Simulation summary

| formula | space group | system | method | computed energy band gap [eV] |
|---|---|---|---|---|
| MgSc₂Ag intermetallic | Fm3̄m | - | PBEsol+SOC | 0.00 |
| cesium rubidium telluride (Cs₃RbTe₂) | P4̄m2 | - | r²SCAN0 | 3.29 |
| Ge5S3Te2 | C2/m | - | optB88-vdW | 0.43 |
| BaGaSiF | P4/nmm | on the lattice of BaAlSiF | BLYP | 0.00 |
| Ga₅P₂AsSb₂ | I4̄m2 | - | HSE06 hybrid DFT | 1.02 |
| Mg₃Te₂S | Cc | -0.75% biaxial strain in the (001) plane | M05-2X | 5.26 |
| Ag₂Al₂STeSe₂ | C2 | - | DD-r²SCANH | 2.73 |
| FeIr₂Rh intermetallic | I4̄m2 | - | DFT-LDA | 0.00 |